Computed values

Task: estimate the DFT-r2SCAN result for a neutral Sn vacancy in SnSi7 (R3) (32-atom cell, Si-rich) (remark: doubtful: it includes the strain energy of another functional's geometry).
Answer: defect formation enthalpy ΔH_f 3.58 eV

Q: What does HSE06@PBE give for orthorhombic PbO (lead(II) oxide) (Pmn21, orthorhombic)?
A: The calculated energy gap is 2.60 eV.
Experiment gives PbO (tetragonal, P4/nmm) a band gap of 1.9 eV (indirect).

Q: What does DFT-PBE give for rhombohedral GaBSb2(11-20) (R3m, rhombohedral) (thickness t = 8.0 Å)?
A: The calculated direct band gap is 0.738 eV.

Q: What does DFT-r2SCAN give for trigonal ZnMgSSe(11-20) (P3m1, trigonal) (thickness t = 10.1 Å)?
A: The electron affinity χ is 3.20 eV.